Computed values

1. CaNb2O4 (space group Pbcm, orthorhombic): r²SCAN calculated bandgap 1.6 eV